First-principles data

| Compound | Space group | System | Functional | Remark | On-site force constant of Pd (softest direction) [eV/Å²] | On-site force constant of Pd (intermediate direction) [eV/Å²] | On-site force constant of Pd (stiffest direction) [eV/Å²] |
|---|---|---|---|---|---|---|---|
| zinc-blende GeSi | F-43m | Pd on Ge's site, ordered model, neutral | r²SCAN | rough, as its electronic state depends on the k-points; rough, as an atom is too loosely held to be harmonic | 9.9 | 10.1 | 15.9 |
| C (carbon) | Fd3̄m | Pd(C) defect, +1 charge state with 1 unpaired e⁻ | GGA-PBEsol | rough, as its spin state depends on the k-points | 35.3 | 35.3 | 44.0 |
| 4H-silicon carbide | P6₃mc | Pd(Si) defect, hexagonal Si position in the 4H lattice, charge q = -1, 3 unpaired e⁻ | HSE | its small supercell probably lowers the symmetry; from a small supercell, whose images affect the defect strongly | 14.0 | 14.1 | 14.2 |